Relaxed structures from a DFT study of a Ge vacancy near the interface of HfO2 on Ge(001)

They can include metastable forms and reference structures, such as a clean host or a free molecule. Learned potentials proposed many of the starting structures, and made any amorphous part.

A periodic cell (Ge87H4Hf37O86, charge -3, net moment 1 μB), relaxed in r2SCAN:
214
Lattice="11.3521 0 0 0 11.3521 0 -0.0988 -0.4446 27.7928" pbc="T T T"
Ge 0.356 2.394 0.477
Ge 8.148 5.485 0.541
Ge 5.855 7.925 0.485
Ge 11.126 8.719 0.47
Ge 5.107 3.192 0.644
Ge 3.28 4.958 0.619
Ge 2.665 11.339 0.649
Ge 8.828 11.237 0.685
Ge 9.831 6.98 1.69
Ge 7.092 9.752 1.708
Ge 4.214 1.337 1.948
Ge 1.462 4.044 1.944
Ge 4.193 6.853 1.923
Ge 6.926 4.049 2.045
Ge 1.316 9.839 2.015
Ge 10.097 1.362 2.084
Ge 11.298 5.562 3.173
Ge 5.686 11.19 3.212
Ge 2.787 8.353 3.297
Ge 8.489 8.38 3.253
Ge 8.494 2.704 3.371
Ge 2.785 2.64 3.458
Ge 5.631 5.566 3.458
Ge 0.02 11.228 3.534
Ge 7.081 1.223 4.727
Ge 9.917 4.19 4.728
Ge 1.359 6.924 4.699
Ge 4.25 9.802 4.693
Ge 4.208 4.106 4.815
Ge 7.084 7.018 4.774
Ge 9.872 9.767 4.777
Ge 1.428 1.283 4.929
Ge 5.675 2.681 6.16
Ge 11.32 2.762 6.213
Ge 2.779 5.54 6.175
Ge 8.511 5.6 6.179
Ge 11.321 8.35 6.155
Ge 5.654 8.423 6.181
Ge 2.883 11.192 6.232
Ge 8.479 11.202 6.19
Ge 4.295 1.292 7.637
Ge 9.894 1.304 7.596
Ge 7.079 4.146 7.566
Ge 4.2 6.985 7.572
Ge 9.919 6.986 7.643
Ge 1.404 9.762 7.579
Ge 7.08 9.819 7.635
Ge 1.4 4.156 7.652
Ge -0.011 -0.141 8.978
Ge 2.854 2.719 9.04
Ge 8.502 2.761 9.006
Ge 5.637 5.57 8.982
Ge 2.793 8.367 9.035
Ge 5.702 -0.113 9.066
Ge -0.004 5.589 9.061
Ge 8.513 8.429 9.072
Ge 1.422 1.244 10.396
Ge 9.939 4.152 10.447
Ge 7.02 7.016 10.422
Ge 4.238 9.803 10.4
Ge 7.132 1.345 10.453
Ge 4.24 4.194 10.472
Ge 1.372 6.997 10.528
Ge 9.981 9.838 10.517
Ge 0.039 2.676 11.803
Ge 8.495 5.635 11.797
Ge 2.774 11.122 11.834
Ge 8.627 0.007 11.895
Ge 5.684 2.745 11.85
Ge 2.838 5.629 11.935
Ge 5.539 8.365 11.882
Ge 0.09 8.503 12.047
Ge 4.161 1.304 13.122
Ge 7.029 9.975 13.076
Ge 1.349 4.145 13.25
Ge 7.21 4.118 13.224
Ge 9.903 7.01 13.327
Ge 10.149 1.3 13.425
Ge 3.877 7.269 13.496
Ge 1.826 9.584 13.595
Ge 5.709 5.764 14.278
Ge 5.585 -0.051 14.517
Ge 10.842 5.098 14.498
Ge 8.183 8.399 14.498
Ge 2.702 2.583 14.599
Ge 9.161 3.274 14.633
O 6.765 7.255 14.681
Ge 0.546 0.038 14.92
O 4.628 10.14 15.371
H 6.441 0.835 15.471
O 1.647 1.402 15.59
O 3.846 3.232 15.704
H 11.286 5.359 15.927
O 5.796 5.309 16.008
O 2.954 5.761 16.222
O 8.02 8.863 16.228
O 10.975 10.854 16.284
O 8.821 3.034 16.372
O 2.496 8.596 16.363
O 8.456 5.962 16.651
Hf 6.592 7.171 16.822
O 11.201 7.973 17.004
Hf 3.92 9.76 17.237
Hf 4.032 4.54 17.304
Hf 1.824 7.03 17.33
O 4.961 8.034 17.282
O 4.262 0.666 17.351
O 8.027 0.592 17.478
O 5.821 3.092 17.458
Hf 7.526 4.224 17.463
O 2.019 10.703 17.618
Hf 6.128 1.169 17.929
Hf 2.39 1.281 17.92
O 2.32 3.347 17.881
O 0.24 5.694 17.857
Hf 0.243 9.752 17.983
Hf 8.12 9.926 18.1
Hf 9.831 6.805 18.167
O 6.124 10.338 18.222
O 5.875 5.646 18.351
Hf 9.705 1.642 18.497
O 7.658 7.774 18.492
O 0.46 1.345 18.658
O 9.872 10.953 18.689
O 2.859 5.699 18.771
O 10.484 3.567 18.924
O 8.328 5.316 18.949
O 8.058 2.804 19
O 1.667 8.292 18.966
Hf 1.003 4.291 19.102
O 9.902 8.683 19.058
O 3.923 9.849 19.428
O 5.733 1.026 19.857
O 2.842 1.119 19.902
O 4.233 3.753 19.949
Hf 6.803 6.501 19.898
O 0.543 10.335 20.028
O 10.229 6.191 20.092
O 7.813 10.25 20.128
Hf 9.15 4.149 20.424
Hf 5.681 10.277 20.414
O 6.021 8.236 20.523
O 10.041 1.503 20.632
Hf 2.404 9.15 20.64
O 1.213 2.963 20.722
Hf 9.733 10.046 20.729
Hf 0.869 0.945 20.82
Hf 3.404 5.476 20.758
O 1.306 5.458 20.866
Hf 4.431 2.104 20.966
O 7.874 5.527 21.306
O 3.351 7.418 21.259
O 5.374 5.83 21.418
O 10.489 4.407 21.924
Hf 10.893 6.664 21.91
O 9.423 8.408 21.877
O 4.181 9.628 21.94
O 8.124 3.113 22.009
O 0.804 8.308 21.983
O 1.931 10.862 22.027
O 10.751 -0.333 22.273
O 5.369 0.377 22.273
Hf 5.134 7.811 22.36
O 8.196 0.229 22.504
O 3.153 1.795 22.497
Hf 1.001 3.977 22.489
O 3.042 4.479 22.531
O 5.327 3.174 22.621
Hf 9.468 1.686 22.663
Hf 6.787 4.547 22.701
O 6.711 9.197 22.862
O 0.301 1.978 23.022
Hf 3.583 -0.118 23.282
O 9.515 6.413 23.439
O 6.708 6.702 23.351
Hf 0.597 9.765 23.363
O 0.773 5.856 23.457
Hf 8.344 8.174 23.689
Hf 6.714 -0.237 23.793
Hf 3.733 3.265 23.983
O 2.462 9.683 24.169
O 4.548 7.495 24.293
O 9.554 3.395 24.444
O 10.346 8.953 24.412
O 1.665 3.665 24.555
O 9.673 0.95 24.674
O 7.283 4.621 24.654
O 4.898 10.477 24.679
O 2.859 1.386 24.877
O 7.016 1.512 24.887
O 8.043 9.919 24.916
Hf 0.87 1.694 24.988
O 4.704 4.731 24.952
O 0.422 -0.298 25.077
Hf 9.258 5.357 25.091
Hf 5.997 6.282 25.253
Hf 1.391 5.71 25.392
O 8.043 7.02 25.496
Hf 3.624 8.838 25.561
Hf 9.83 10.509 25.592
Hf 8.561 2.268 25.775
O 2.17 7.469 25.795
O 10.946 5.709 26.111
O 11.045 2.303 26.635
O 5.212 7.791 26.644
O 2.457 4.783 26.878
O 8.656 0.465 27.024
H 5.499 2.339 27.038
O 8.59 4.08 26.954
H 0.408 7.917 26.978
O 3.323 9.916 27.243
O 6.67 6.011 27.631
O 9.932 9.648 27.603
O 1.463 0.748 27.683

A periodic cell (Ge87H4Hf37O86, charge -2), relaxed in r2SCAN:
214
Lattice="11.3521 0 0 0 11.3521 0 -0.0988 -0.4446 27.7928" pbc="T T T"
Ge 0.347 2.437 0.462
Ge 8.137 5.491 0.535
Ge 5.852 7.935 0.499
Ge 11.082 8.755 0.466
Ge 2.654 0.037 0.608
Ge 3.277 4.978 0.648
Ge 5.095 3.215 0.657
Ge 8.779 11.282 0.681
Ge 9.801 7.005 1.687
Ge 7.066 9.777 1.711
Ge 4.186 1.363 1.949
Ge 4.179 6.879 1.931
Ge 1.441 4.072 1.95
Ge 1.288 9.892 1.979
Ge 10.078 1.395 2.061
Ge 6.91 4.074 2.05
Ge 11.271 5.59 3.166
Ge 5.653 11.211 3.207
Ge 2.755 8.396 3.264
Ge 8.46 8.404 3.253
Ge 8.479 2.727 3.361
Ge 2.755 2.662 3.462
Ge 5.611 5.588 3.463
Ge 11.336 11.259 3.52
Ge 7.057 1.248 4.709
Ge 9.889 4.215 4.716
Ge 1.332 6.969 4.672
Ge 4.211 9.827 4.677
Ge 4.179 4.132 4.814
Ge 7.055 7.045 4.777
Ge 9.833 9.8 4.772
Ge 1.385 1.313 4.924
Ge 5.652 2.699 6.145
Ge 11.287 8.379 6.135
Ge 11.283 2.8 6.214
Ge 2.749 5.591 6.151
Ge 8.483 5.617 6.167
Ge 5.604 8.445 6.168
Ge 2.841 11.214 6.209
Ge 8.424 11.223 6.193
Ge 4.256 1.307 7.603
Ge 9.851 1.328 7.581
Ge 1.365 4.228 7.629
Ge 7.044 4.172 7.551
Ge 4.165 7.015 7.579
Ge 9.889 7.011 7.618
Ge 1.369 9.784 7.562
Ge 6.999 9.841 7.637
Ge 11.306 -0.122 8.951
Ge 2.849 2.792 8.959
Ge 8.457 2.782 8.988
Ge 5.607 5.595 8.975
Ge 2.743 8.398 9.041
Ge 8.436 8.412 9.024
Ge 5.59 -0.114 9.085
Ge -0.029 5.659 9.071
Ge 1.403 1.342 10.277
Ge 7.04 1.365 10.398
Ge 9.896 4.203 10.404
Ge 6.96 7.044 10.439
Ge 9.889 9.83 10.424
Ge 4.191 4.232 10.453
Ge 4.14 9.786 10.492
Ge 1.378 7.043 10.589
Ge 0.013 2.723 11.703
Ge 2.699 -0.047 11.82
Ge 8.531 -0.001 11.771
Ge 5.64 2.775 11.815
Ge 8.453 5.633 11.783
Ge 2.851 5.649 11.988
Ge 5.461 8.323 11.96
Ge 11.266 8.508 12.043
Ge 7.021 9.955 13.043
Ge 10.214 1.137 13.176
Ge 4.152 1.359 13.162
Ge 7.237 4.038 13.201
Ge 1.343 4.11 13.224
Ge 0.789 10.574 13.281
Ge 9.851 6.956 13.371
Ge 3.861 7.205 13.673
Ge 5.756 5.683 14.272
Ge 5.615 -0.036 14.473
Ge 10.844 5.021 14.485
Ge 8.178 8.397 14.503
Ge 9.218 3.119 14.572
Ge 2.688 2.598 14.662
O 6.803 7.2 14.669
O 4.612 10.169 15.294
H 6.454 0.826 15.472
O 3.892 3.244 15.706
Ge 1.039 11.096 15.708
O 1.653 1.493 15.755
H 11.277 5.273 15.919
O 5.883 5.234 16.011
O 3.013 5.727 16.249
O 8.036 8.817 16.243
O 8.809 2.947 16.298
O 2.593 8.529 16.408
O 8.534 5.9 16.645
O 10.881 10.863 16.595
Hf 6.668 7.096 16.804
O -0.056 7.899 17.007
O 5.045 7.993 17.194
Hf 4.035 9.7 17.155
O 1.984 10.753 17.233
Hf 4.111 4.523 17.323
O 4.307 0.642 17.386
Hf 7.58 4.146 17.438
Hf 1.863 6.984 17.356
O 8.151 0.482 17.547
O 5.871 3.029 17.462
Hf 6.213 1.111 17.923
O 2.419 3.297 17.942
O 0.291 5.616 17.86
Hf 2.498 1.299 18.023
Hf 9.876 6.712 18.127
O 6.122 10.283 18.13
Hf 0.167 9.617 18.206
Hf 8.165 9.851 18.157
O 5.899 5.594 18.348
O 7.653 7.707 18.504
Hf 9.783 1.562 18.556
O 0.536 1.315 18.715
O 2.901 5.655 18.8
O 10.527 3.53 18.912
O 8.359 5.234 18.946
O 9.84 8.655 18.872
O 8.109 2.715 18.973
O 1.616 8.198 19.026
Hf 1.047 4.246 19.133
O 9.847 10.95 19.169
O 3.837 9.796 19.318
O 5.754 0.974 19.834
Hf 6.824 6.45 19.893
O 0.927 10.397 19.931
O 2.941 1.099 19.969
O 4.322 3.735 19.993
O 10.25 6.209 20.094
O 7.604 10.16 20.124
Hf 5.561 10.226 20.33
Hf 9.186 4.072 20.431
O 5.956 8.178 20.485
O 10.09 1.704 20.725
Hf 2.416 9.113 20.671
Hf 0.905 0.917 20.843
O 1.289 2.934 20.77
Hf 3.441 5.444 20.788
O 1.323 5.433 20.882
Hf 4.521 2.091 21.009
Hf 9.32 10.279 21.107
O 7.92 5.495 21.303
O 3.37 7.364 21.328
O 5.415 5.803 21.453
O 10.515 4.359 21.941
Hf 10.924 6.657 21.911
O 9.408 8.464 21.928
O 4.187 9.62 21.9
O 8.119 3.091 22.032
O 0.815 8.319 22.008
O 1.969 10.87 22.088
O 10.855 -0.248 22.224
O 5.41 0.357 22.269
O 8.312 0.17 22.416
Hf 5.166 7.785 22.364
O 3.214 1.796 22.533
Hf 1.053 3.969 22.527
O 3.086 4.468 22.561
Hf 9.566 1.826 22.746
O 5.378 3.173 22.66
Hf 6.821 4.558 22.715
O 6.76 9.172 22.846
O 0.329 2.029 23.159
Hf 3.616 -0.11 23.297
O 9.546 6.409 23.447
O 6.737 6.689 23.385
Hf 0.623 9.797 23.378
O 0.795 5.841 23.466
Hf 8.355 8.143 23.742
Hf 6.722 -0.271 23.779
Hf 3.799 3.26 24.02
O 2.472 9.716 24.214
O 4.57 7.489 24.302
O 9.513 3.364 24.422
O 10.353 8.996 24.419
O 1.747 3.673 24.597
O 9.522 0.925 24.653
O 7.295 4.598 24.685
O 4.958 10.442 24.651
O 6.919 1.51 24.828
O 2.979 1.384 24.927
O 8.027 9.897 24.935
O 4.724 4.737 25.009
O 0.387 -0.232 25.064
Hf 1.004 1.708 25.097
Hf 9.28 5.34 25.105
Hf 6.006 6.274 25.291
Hf 1.418 5.709 25.411
O 8.083 6.99 25.528
Hf 3.636 8.822 25.576
Hf 9.808 10.538 25.6
Hf 8.44 2.275 25.748
O 2.186 7.473 25.81
O 10.966 5.686 26.113
O 11.058 2.345 26.613
O 5.225 7.807 26.652
O 2.456 4.802 26.907
O 8.59 0.509 27.015
H 5.481 2.363 27.048
O 8.586 4.072 26.955
H 0.321 7.942 26.955
O 3.33 9.953 27.222
O 1.49 0.831 27.606
O 6.653 6.015 27.625
O 9.891 9.695 27.603

A periodic cell (Ge87H4Hf37O86, charge -2), relaxed in r2SCAN:
214
Lattice="11.3521 0 0 0 11.3521 0 -0.0988 -0.4446 27.7928" pbc="T T T"
Ge 0.358 2.394 0.481
Ge 8.15 5.484 0.549
Ge 5.857 7.925 0.492
Ge 11.122 8.723 0.474
Ge 3.285 4.958 0.621
Ge 5.11 3.191 0.653
Ge 8.819 11.246 0.686
Ge 2.67 11.338 0.655
Ge 9.829 6.983 1.696
Ge 7.09 9.755 1.714
Ge 1.46 4.048 1.944
Ge 4.19 6.856 1.926
Ge 4.213 1.338 1.956
Ge 1.317 9.839 2.018
Ge 10.094 1.366 2.086
Ge 6.926 4.051 2.054
Ge 11.296 5.563 3.176
Ge 5.683 11.19 3.218
Ge 2.783 8.353 3.305
Ge 8.486 8.382 3.256
Ge 8.492 2.704 3.377
Ge 2.781 2.643 3.459
Ge 5.625 5.569 3.46
Ge 0.018 11.229 3.531
Ge 7.078 1.223 4.732
Ge 9.914 4.19 4.731
Ge 1.354 6.922 4.705
Ge 4.249 9.804 4.7
Ge 4.202 4.11 4.815
Ge 7.077 7.02 4.775
Ge 9.871 9.769 4.776
Ge 1.423 1.284 4.927
Ge 5.669 2.686 6.157
Ge 11.314 2.757 6.213
Ge 2.77 5.534 6.182
Ge 8.499 5.599 6.176
Ge 5.653 8.423 6.189
Ge 11.313 8.35 6.157
Ge 2.879 11.197 6.233
Ge 8.479 11.202 6.19
Ge 4.288 1.306 7.634
Ge 9.888 1.304 7.599
Ge 7.071 4.147 7.567
Ge 4.192 6.983 7.571
Ge 9.901 6.987 7.638
Ge 1.399 9.763 7.576
Ge 7.084 9.823 7.639
Ge 1.387 4.147 7.658
Ge -0.013 -0.145 8.981
Ge 5.709 -0.09 9.048
Ge 8.495 2.761 9.009
Ge 5.624 5.569 8.985
Ge 11.313 5.574 9.048
Ge 2.782 8.365 9.03
Ge 2.842 2.716 9.058
Ge 8.508 8.426 9.088
Ge 1.407 1.234 10.415
Ge 7.016 6.997 10.429
Ge 4.244 9.821 10.355
Ge 7.131 1.352 10.46
Ge 9.919 4.146 10.46
Ge 4.237 4.194 10.485
Ge 1.338 6.982 10.494
Ge 9.986 9.839 10.527
Ge 0.036 2.683 11.818
Ge 8.468 5.621 11.83
Ge 5.561 8.424 11.845
Ge 2.8 11.109 11.828
Ge 8.623 0.001 11.898
Ge 5.665 2.739 11.867
Ge 2.777 5.624 11.921
Ge 0.064 8.445 12.05
Ge 4.153 1.292 13.139
Ge 7.032 9.99 13.098
Ge 1.327 4.148 13.289
Ge 7.134 4.142 13.256
Ge 3.831 7.36 13.348
Ge 10.128 1.305 13.417
Ge 9.872 6.991 13.363
Ge 1.828 9.535 13.54
Ge 5.608 5.857 14.306
Ge 5.566 -0.065 14.541
Ge 10.821 5.094 14.545
Ge 8.163 8.401 14.52
Ge 2.691 2.569 14.604
Ge 9.123 3.284 14.679
O 6.721 7.283 14.695
Ge 0.547 0.008 14.944
O 4.616 10.093 15.353
H 6.427 0.811 15.497
O 1.643 1.365 15.577
O 3.838 3.216 15.699
H 11.256 5.346 15.98
O 5.691 5.359 16.003
O 2.89 5.728 16.214
O 8.009 8.855 16.242
O 2.481 8.575 16.326
O 10.957 10.809 16.273
O 8.827 3.016 16.409
O 8.408 5.936 16.655
Hf 6.57 7.167 16.849
O 11.182 7.968 17.023
Hf 3.893 9.739 17.236
O 4.236 0.641 17.323
Hf 4.004 4.536 17.299
Hf 1.801 7.024 17.33
O 4.922 8.007 17.31
O 5.819 3.084 17.439
O 8.011 0.595 17.498
Hf 7.522 4.209 17.515
O 1.996 10.686 17.605
Hf 6.097 1.149 17.91
Hf 2.376 1.263 17.945
O 2.306 3.327 17.875
O 0.221 5.687 17.869
Hf 0.222 9.742 18.016
Hf 8.109 9.925 18.117
Hf 9.813 6.813 18.199
O 6.104 10.324 18.203
O 5.89 5.622 18.358
Hf 9.694 1.641 18.522
O 7.646 7.768 18.504
O 0.445 1.335 18.654
O 9.859 10.953 18.697
O 2.851 5.694 18.764
O 8.055 2.817 19.035
O 10.479 3.562 18.952
O 8.336 5.328 18.974
O 1.658 8.296 18.963
Hf 1 4.28 19.108
O 9.878 8.69 19.077
O 3.903 9.844 19.423
O 5.711 1.018 19.837
O 2.835 1.104 19.909
O 4.223 3.745 19.936
Hf 6.796 6.492 19.919
O 0.528 10.331 20.049
O 10.23 6.206 20.112
O 7.782 10.252 20.127
Hf 5.658 10.269 20.409
Hf 9.152 4.157 20.453
O 6.013 8.229 20.529
O 10.038 1.466 20.644
O 1.206 2.953 20.726
Hf 2.397 9.139 20.654
Hf 0.867 0.934 20.847
Hf 3.403 5.469 20.757
Hf 9.699 10.089 20.769
O 1.308 5.451 20.866
Hf 4.433 2.103 20.966
O 7.869 5.522 21.329
O 3.351 7.409 21.258
O 5.371 5.821 21.425
O 10.494 4.416 21.939
Hf 10.902 6.673 21.928
O 9.434 8.431 21.896
O 4.178 9.618 21.942
O 8.135 3.103 22.03
O 0.822 8.303 22.002
O 1.939 10.852 22.035
O 10.771 -0.325 22.3
O 5.379 0.363 22.257
Hf 5.132 7.801 22.371
O 8.236 0.172 22.481
O 3.158 1.786 22.495
Hf 1.005 3.975 22.494
O 3.047 4.468 22.525
O 5.331 3.161 22.614
Hf 9.474 1.669 22.681
Hf 6.788 4.533 22.724
O 6.712 9.178 22.872
O 0.303 1.978 23.025
Hf 3.592 -0.122 23.285
O 9.523 6.418 23.449
O 6.708 6.687 23.364
Hf 0.605 9.761 23.383
O 0.786 5.856 23.464
Hf 8.349 8.172 23.703
Hf 6.724 -0.25 23.778
Hf 3.735 3.256 23.983
O 2.471 9.69 24.184
O 4.549 7.49 24.303
O 10.353 8.95 24.431
O 9.575 3.396 24.458
O 1.673 3.663 24.556
O 9.674 0.95 24.682
O 7.301 4.606 24.673
O 4.914 10.476 24.675
O 7.035 1.514 24.841
O 2.864 1.384 24.878
O 4.723 4.721 24.935
O 8.047 9.918 24.92
Hf 0.875 1.694 24.995
O 0.425 -0.296 25.09
Hf 9.272 5.358 25.102
Hf 6.004 6.276 25.263
Hf 1.402 5.713 25.398
O 8.048 7.014 25.506
Hf 3.631 8.836 25.571
Hf 9.831 10.51 25.602
Hf 8.554 2.278 25.77
O 2.174 7.473 25.809
O 10.96 5.709 26.123
O 11.051 2.302 26.64
O 5.219 7.789 26.65
O 2.481 4.778 26.872
O 8.644 0.471 27.026
H 5.507 2.335 27.05
O 8.599 4.079 26.967
H 0.401 7.922 26.981
O 3.338 9.918 27.253
O 6.67 6.009 27.643
O 9.927 9.654 27.614
O 1.467 0.749 27.693

A periodic cell (Ge87H4Hf37O86, charge -1, net moment 1 μB), relaxed in r2SCAN:
214
Lattice="11.3521 0 0 0 11.3521 0 -0.0988 -0.4446 27.7928" pbc="T T T"
Ge 11.066 8.817 0.436
Ge 0.361 2.483 0.479
Ge 8.172 5.537 0.53
Ge 5.872 7.962 0.508
Ge 2.668 0.083 0.601
Ge 8.758 0.004 0.664
Ge 5.109 3.246 0.659
Ge 3.306 5.018 0.66
Ge 9.816 7.053 1.685
Ge 7.075 9.816 1.718
Ge 4.203 6.905 1.946
Ge 4.202 1.395 1.952
Ge 1.459 4.115 1.955
Ge 6.929 4.115 2.038
Ge 1.291 9.925 1.952
Ge 10.086 1.421 2.063
Ge 11.276 5.624 3.166
Ge 2.757 8.422 3.247
Ge 5.655 11.231 3.218
Ge 8.467 8.433 3.256
Ge 8.483 2.76 3.353
Ge 2.765 2.688 3.463
Ge 5.624 5.605 3.47
Ge -0.008 11.27 3.508
Ge 7.069 1.272 4.71
Ge 9.893 4.236 4.716
Ge 1.343 6.987 4.674
Ge 4.208 9.839 4.678
Ge 4.194 4.147 4.821
Ge 7.062 7.061 4.778
Ge 9.852 9.813 4.773
Ge 1.392 1.32 4.915
Ge 11.293 8.382 6.143
Ge 5.651 2.706 6.153
Ge 11.28 2.791 6.196
Ge 2.74 5.579 6.157
Ge 8.476 5.627 6.169
Ge 5.606 8.453 6.167
Ge 2.84 11.219 6.214
Ge 8.448 11.241 6.179
Ge 4.255 1.311 7.613
Ge 9.864 1.331 7.596
Ge 1.356 4.181 7.629
Ge 7.051 4.166 7.566
Ge 4.155 7.013 7.566
Ge 9.881 7.008 7.62
Ge 1.365 9.792 7.576
Ge 7.032 9.852 7.609
Ge 5.65 -0.095 9.04
Ge 11.301 -0.126 8.982
Ge 2.796 2.72 9
Ge 8.464 2.768 9.014
Ge 5.582 5.58 8.962
Ge 11.277 5.584 9.031
Ge 2.736 8.384 9.035
Ge 8.464 8.45 9.023
Ge 1.387 1.255 10.404
Ge 7.078 1.34 10.442
Ge 4.185 4.171 10.43
Ge 6.987 7.023 10.373
Ge 4.178 9.834 10.39
Ge 9.902 4.15 10.465
Ge 1.279 6.998 10.492
Ge 9.912 9.842 10.488
Ge 0.002 2.654 11.829
Ge 5.619 2.742 11.817
Ge 2.694 5.542 11.844
Ge 8.417 5.638 11.765
Ge 5.561 8.427 11.808
Ge 2.755 -0.188 11.858
Ge 8.564 -0.011 11.873
Ge 11.283 8.436 12.005
Ge 6.993 9.966 13.102
Ge 4.157 1.32 13.176
Ge 7.107 4.134 13.173
Ge 3.92 7.144 13.212
Ge 1.291 4.136 13.308
Ge 9.782 6.971 13.346
Ge 10.062 1.267 13.416
Ge 1.604 9.605 13.486
O 2.72 8.259 13.922
Ge 5.62 5.689 14.365
Ge 9.022 3.244 14.502
Ge 10.729 5.055 14.498
Ge 8.033 8.325 14.534
Ge 5.582 -0.054 14.561
Ge 2.644 2.549 14.654
O 6.593 7.214 14.774
Ge 0.376 0.011 14.973
H 6.477 0.818 15.498
O 4.62 10.175 15.466
O 1.545 1.35 15.555
H 11.148 5.339 15.931
O 3.568 2.844 16.114
O 5.781 5.219 16.101
O 8.601 3.018 16.218
O 7.801 8.811 16.24
O 3.099 5.624 16.322
O 1.076 8.386 16.491
O 10.958 10.972 16.495
O 8.345 5.953 16.67
Hf 6.428 7.173 16.92
O 4.623 7.968 17.207
Hf 7.466 4.183 17.382
Hf 2.042 6.952 17.385
Hf 4.28 9.963 17.45
O 2.314 10.675 17.403
O 8.311 0.42 17.511
O 4.469 0.744 17.511
O 5.798 3.048 17.543
Hf 4.037 4.38 17.541
Hf 2.543 1.353 17.65
O 0.298 5.912 17.882
O 10.071 8.517 17.94
Hf 0.527 9.729 17.941
Hf 6.421 1.152 18.031
O 6.251 10.316 18.005
O 2.199 3.345 18.078
Hf 8.325 9.773 18.085
Hf 9.702 6.59 18.185
O 5.802 5.7 18.432
Hf 9.867 1.416 18.538
O 0.577 1.195 18.606
O 7.664 7.688 18.565
O 8.014 2.583 18.872
O 10.453 3.509 18.885
O 2.842 5.608 18.898
O 1.929 8.247 18.949
O 8.297 5.133 18.979
O 9.972 10.726 19.091
Hf 0.899 4.327 19.208
O 4.097 9.911 19.582
O 2.975 1.165 19.765
O 5.881 0.921 19.919
O 4.326 3.738 19.898
O 1.004 10.319 19.897
Hf 6.825 6.411 19.986
O 10.137 6.426 20.145
O 7.73 10.108 20.056
Hf 8.977 3.8 20.43
O 9.884 1.524 20.603
O 6.014 8.135 20.566
Hf 1.167 0.879 20.655
O 1.241 2.948 20.746
Hf 2.532 9.131 20.701
Hf 5.781 10.233 20.679
Hf 3.424 5.417 20.832
Hf 4.507 2.059 20.9
O 1.181 5.491 20.954
Hf 9.392 10.508 21.112
O 7.874 5.316 21.333
O 3.38 7.33 21.352
O 5.386 5.751 21.501
O 10.399 3.92 21.867
Hf 10.985 6.813 21.897
O 9.508 8.662 21.91
O 2.065 10.853 22.03
O 7.996 2.956 22.101
O 0.899 8.375 22.067
O 4.215 9.549 22.082
O 10.954 -0.086 22.252
O 5.429 0.349 22.296
O 8.303 0.216 22.434
O 3.196 1.766 22.434
Hf 5.16 7.741 22.417
O 5.331 3.135 22.547
O 3.005 4.42 22.518
Hf 0.976 3.934 22.567
O 6.764 9.274 22.741
Hf 9.672 1.904 22.775
Hf 6.762 4.493 22.796
Hf 3.644 -0.091 23.333
O 9.546 6.492 23.34
O 0.362 2.088 23.356
O 6.791 6.731 23.367
Hf 0.633 9.91 23.391
O 0.636 5.752 23.49
Hf 8.379 8.233 23.66
Hf 6.762 -0.172 23.856
Hf 3.82 3.245 23.957
O 4.617 7.508 24.347
O 2.45 9.846 24.294
O 9.548 3.428 24.411
O 10.359 9.091 24.402
O 9.392 0.985 24.63
O 1.833 3.714 24.639
O 7.386 4.611 24.739
O 5.001 10.463 24.685
O 4.877 4.756 24.755
O 3.091 1.421 24.896
O 6.806 1.628 24.854
O 8.004 9.913 24.927
Hf 9.361 5.42 25.038
O 0.344 -0.131 25.091
Hf 1.109 1.752 25.223
Hf 6.093 6.324 25.302
Hf 1.436 5.729 25.424
O 8.14 7.048 25.469
Hf 3.659 8.865 25.586
Hf 9.78 10.624 25.598
Hf 8.376 2.406 25.715
O 2.188 7.512 25.706
O 10.99 5.737 26.143
O 11.097 2.429 26.631
O 5.233 7.83 26.663
O 2.562 4.911 26.89
H 0.28 8.01 26.911
O 8.559 0.591 26.996
H 5.473 2.407 27.037
O 8.645 4.126 26.96
O 3.339 9.968 27.233
O 1.544 0.913 27.564
O 6.695 6.063 27.589
O 9.872 9.768 27.581
